formula & symmetry & system & method & result \\
\hline
FeLaC2 & Cc & - & PET-OMat-S (machine-learned potential) & shear modulus (Hill average) 59.99 GPa; Young's modulus (Hill average) 156.8 GPa; Poisson's ratio (Hill average) 0.307; longitudinal speed of sound in a polycrystal 5.688 km/s; transverse speed of sound in a polycrystal 3.003 km/s; elastic Debye temperature 418.2 K \\
HfBa2OS3 & Immm & - & PBEsol & shear modulus (Hill average) 38.27 GPa; Young's modulus (Hill average) 98.46 GPa; Poisson's ratio (Hill average) 0.286; longitudinal speed of sound in a polycrystal 4.723 km/s; transverse speed of sound in a polycrystal 2.584 km/s \\
FeNi2Co2Pt4 & Cm & - & PET-OMat-S (machine-learned potential) & shear modulus (Hill average) 90.07 GPa; Young's modulus (Hill average) 207.1 GPa; Poisson's ratio (Hill average) 0.150; longitudinal speed of sound in a polycrystal 3.823 km/s; transverse speed of sound in a polycrystal 2.454 km/s; elastic Debye temperature 339.4 K \\
TeAsI & P3m1 & - & rev-vdW-DF2 & shear modulus (Hill average) 15.58 GPa; Young's modulus (Hill average) 38.70 GPa; elastic constant C11 66.64 GPa; elastic constant C12 17.16 GPa; elastic constant C13 12.29 GPa \\
Sn3GaPd2Sc3 & P-6 & - & MACE-MPA-0 (machine-learned potential) & shear modulus (Hill average) 35.92 GPa; Young's modulus (Hill average) 94.88 GPa; elastic constant C11 137.7 GPa; elastic constant C12 62.85 GPa; elastic constant C13 71.81 GPa; elastic constant C33 109.3 GPa \\
La2GeBr2 & P-3m1 & on the lattice of La2SiBr2 & rev-vdW-DF2 & shear modulus (Hill average) 14.77 GPa; Young's modulus (Hill average) 37.32 GPa; elastic constant C11 65.68 GPa; elastic constant C12 22.62 GPa; elastic constant C13 15.50 GPa \\
BiCuO2 & P21/m & - & r²SCAN+D3(BJ) & shear modulus (Hill average) 23.59 GPa; Young's modulus (Hill average) 62.22 GPa; Poisson's ratio (Hill average) 0.319; longitudinal speed of sound in a polycrystal 3.322 km/s; transverse speed of sound in a polycrystal 1.714 km/s \\
RhAsS & Pmn21 & - & r²SCAN & shear modulus (Hill average) 87.93 GPa; Young's modulus (Hill average) 220.8 GPa; Poisson's ratio (Hill average) 0.255; longitudinal speed of sound in a polycrystal 6.226 km/s; transverse speed of sound in a polycrystal 3.568 km/s \\
Ti2WTaC4 & C2/m & - & PET-OMat-S (machine-learned potential) & shear modulus (Hill average) 183.0 GPa; Young's modulus (Hill average) 452.9 GPa; Poisson's ratio (Hill average) 0.237; longitudinal speed of sound in a polycrystal 7.278 km/s; transverse speed of sound in a polycrystal 4.270 km/s; elastic Debye temperature 643.2 K \\
Sr2AgAuO4 & C2/m & - & SevenNet-l3i5 (machine-learned potential) & shear modulus (Hill average) 29.47 GPa; Young's modulus (Hill average) 78.07 GPa; Poisson's ratio (Hill average) 0.325; longitudinal speed of sound in a polycrystal 4.050 km/s; transverse speed of sound in a polycrystal 2.063 km/s; elastic Debye temperature 271.4 K \\
Pb3Ti5 & P63/mcm & - & SevenNet-0 (machine-learned potential) & shear modulus (Hill average) 19.63 GPa; Young's modulus (Hill average) 54.25 GPa; elastic constant C11 130.7 GPa; elastic constant C12 92.18 GPa; elastic constant C13 38.22 GPa; elastic constant C33 110.8 GPa \\
CuCo3Ti2 & R-3m & - & PET-OMat-S (machine-learned potential) & shear modulus (Hill average) 75.79 GPa; Young's modulus (Hill average) 198.2 GPa; elastic constant C11 291.4 GPa; elastic constant C12 117.4 GPa; elastic constant C13 117.2 GPa; elastic constant C33 260.4 GPa \\
CoMg5S6 & C2/m & - & PET-OMat-S (machine-learned potential) & shear modulus (Hill average) 50.34 GPa; Young's modulus (Hill average) 121.3 GPa; Poisson's ratio (Hill average) 0.205; longitudinal speed of sound in a polycrystal 6.752 km/s; transverse speed of sound in a polycrystal 4.113 km/s; elastic Debye temperature 522.6 K \\
GaCa2Te4 & P21/m & - & PET-OMAD-S (machine-learned potential) & shear modulus (Hill average) 15.14 GPa; Young's modulus (Hill average) 39.16 GPa; Poisson's ratio (Hill average) 0.293; longitudinal speed of sound in a polycrystal 3.119 km/s; transverse speed of sound in a polycrystal 1.688 km/s; elastic Debye temperature 181.6 K \\
Co4Ni & I4/mmm & - & PET-OMat-S (machine-learned potential) & shear modulus (Hill average) 96.38 GPa; Young's modulus (Hill average) 243.1 GPa; elastic constant C11 335.8 GPa; elastic constant C12 46.60 GPa; elastic constant C13 130.3 GPa; elastic constant C33 240.9 GPa \\
NiRbCsH4 & I-4m2 & - & PET-OMat-S (machine-learned potential) & shear modulus (Hill average) 5.68 GPa; Young's modulus (Hill average) 14.84 GPa; elastic constant C11 18.38 GPa; elastic constant C12 11.47 GPa; elastic constant C13 6.73 GPa; elastic constant C33 28.90 GPa \\
K2PdNiH6 & P-3m1 & - & HSE06 & shear modulus (Hill average) 13.73 GPa; Young's modulus (Hill average) 35.33 GPa; elastic constant C11 39.33 GPa; elastic constant C12 12.54 GPa; elastic constant C13 6.73 GPa; elastic constant C33 152.2 GPa \\
ZrPbSc2O6 & R3 & - & SevenNet-l3i5+D3(BJ) (machine-learned potential) & shear modulus (Hill average) 55.57 GPa; Young's modulus (Hill average) 146.9 GPa; elastic constant C11 245.5 GPa; elastic constant C12 127.5 GPa; elastic constant C13 86.53 GPa; elastic constant C33 175.3 GPa \\
IrCe5LaSe2 & Amm2 & - & MACE-MPA-0 (machine-learned potential) & shear modulus (Hill average) 25.89 GPa; Young's modulus (Hill average) 66.32 GPa; Poisson's ratio (Hill average) 0.281; longitudinal speed of sound in a polycrystal 3.144 km/s; transverse speed of sound in a polycrystal 1.736 km/s; elastic Debye temperature 195.5 K \\
AlCuTa & Imma & - & r²SCAN & shear modulus (Hill average) 119.9 GPa; Young's modulus (Hill average) 295.6 GPa; Poisson's ratio (Hill average) 0.232; longitudinal speed of sound in a polycrystal 5.725 km/s; transverse speed of sound in a polycrystal 3.380 km/s; elastic Debye temperature 459.2 K \\
TeSe2 & C2 & - & rVV10 & shear modulus (Hill average) 15.96 GPa; Young's modulus (Hill average) 40.17 GPa; Poisson's ratio (Hill average) 0.259 \\
Zr5Ru4In & P4/mmm & - & r²SCAN & shear modulus (Hill average) 68.83 GPa; Young's modulus (Hill average) 179.9 GPa; elastic constant C11 311.2 GPa; elastic constant C12 75.06 GPa; elastic constant C13 119.1 GPa; elastic constant C33 178.7 GPa \\
Co7Ir & Fm-3m & - & SevenNet-0 (machine-learned potential) & shear modulus (Hill average) 48.14 GPa; Young's modulus (Hill average) 131.7 GPa; elastic constant C11 197.9 GPa; elastic constant C12 149.4 GPa; elastic constant C44 75.98 GPa; Poisson's ratio (Hill average) 0.367 \\
Ga5Fe2Ti & I4/mmm & - & PET-OMat-S (machine-learned potential) & shear modulus (Hill average) 44.74 GPa; Young's modulus (Hill average) 117.6 GPa; elastic constant C11 156.0 GPa; elastic constant C12 103.9 GPa; elastic constant C13 80.64 GPa; elastic constant C33 122.6 GPa \\